First-principles data

[r2SCAN+rVV10] Au₂Br₆Ge [No. 15]: shortest Ge–Br distance = 2.28 Å, shortest Au–Br distance = 2.46 Å
[r2SCAN] Ca₃F₈K₂ [No. 12]: shortest Ca–F distance = 2.22 Å, shortest K–F distance = 2.61 Å
[r2SCAN+rVV10] Cs2Ho2HfS6 [C2/m]: shortest Hf–S distance = 2.57 Å, shortest Ho–S distance = 2.71 Å, shortest Cs–S distance = 3.43 Å
[r2SCAN+rVV10] ZnB12H12 [P-1]: shortest B–H distance = 1.19 Å, shortest Zn–H distance = 2.04 Å
[r2SCAN] Co₂In₅Sc₄ [No. 10]: shortest Co–Co distance = 2.43 Å, shortest Sc–Co distance = 2.63 Å, shortest Co–In distance = 2.82 Å, shortest In–In distance = 2.99 Å
[r2SCAN] Ba₂RhZn₂ [No. 12]: shortest Rh–Zn distance = 2.47 Å, shortest Ba–Rh distance = 3.25 Å
[r2SCAN] Ag₇Se₂Te₂ [No. 8]: shortest Ag–Se distance = 2.61 Å, shortest Ag–Te distance = 2.76 Å
[r2SCAN+rVV10] CsNaTlBr3 [P21/m]: shortest Na–Br distance = 2.83 Å, shortest Tl–Br distance = 3.31 Å, shortest Cs–Br distance = 3.58 Å
[r2SCAN] EuNH [Pnma]: shortest N–H distance = 1.04 Å, shortest Eu–N distance = 2.50 Å
[r2SCAN+U+rVV10] Tl2VIBr5 [Imm2]: shortest V–Br distance = 2.46 Å, shortest V–I distance = 2.74 Å, shortest Tl–I distance = 3.58 Å
[r2SCAN] Hf₆Ir₅Nb [No. 65]: shortest Hf–Ir distance = 2.81 Å, shortest Hf–Nb distance = 2.84 Å
[r2SCAN] IrLa₄Ru [No. 15]: shortest La–Ru distance = 2.59 Å, shortest La–Ir distance = 2.82 Å
[r2SCAN] Ge₄Pt₃ScSr₂ [No. 115]: shortest Pt–Ge distance = 2.52 Å, shortest Sc–Ge distance = 2.70 Å, shortest Sr–Ge distance = 3.31 Å
[r2SCAN] Ga₃LaRh [No. 63]: shortest Rh–Ga distance = 2.46 Å, shortest La–Ga distance = 3.12 Å
[r2SCAN+rVV10] AgClHg [No. 31]: shortest Ag–Cl distance = 2.55 Å, shortest Ag–Hg distance = 2.80 Å
[r2SCAN+rVV10] Cu₂K₂PuSe₄ [No. 12]: shortest Cu–Se distance = 2.44 Å, shortest Pu–Se distance = 2.83 Å, shortest K–Se distance = 3.27 Å
[r2SCAN] LiRbS₃Zr [No. 63]: shortest Li–S distance = 2.32 Å, shortest Zr–S distance = 2.59 Å, shortest Rb–S distance = 3.34 Å
[r2SCAN] C₆Cd₂N₆Os [No. 162]: shortest C–N distance = 1.17 Å, shortest Os–C distance = 2.01 Å, shortest Cd–N distance = 2.36 Å
[r2SCAN] Ba3Ag2Au [Cmmm]: shortest Ba–Au distance = 3.44 Å, shortest Ba–Ag distance = 3.48 Å
[r2SCAN] A15 Cr₃Ir: shortest Cr–Cr distance = 2.36 Å, shortest Cr–Ir distance = 2.64 Å
[r2SCAN+rVV10] I₈K₂Nb [No. 12]: shortest Nb–I distance = 2.76 Å, shortest I–I distance = 3.17 Å, shortest K–I distance = 3.39 Å
[r2SCAN+rVV10] Ag₃Cl₆I₂Zr [No. 12]: shortest Zr–Cl distance = 2.46 Å, shortest Ag–I distance = 2.76 Å
[r2SCAN] InNbS₂ [No. 187]: shortest Nb–S distance = 2.47 Å, shortest In–S distance = 2.80 Å
[r2SCAN] CaO₆OsSc [No. 163]: shortest Os–O distance = 1.88 Å, shortest Sc–O distance = 2.09 Å, shortest Ca–O distance = 2.37 Å